Calculated properties

Compound  Space group  Theory  Remark  E_form [eV atom⁻¹]
Sc2PtCu2  I4/mmm, #139  r²SCAN+SOC  doubtful: it includes the strain energy of another functional's geometry  -0.68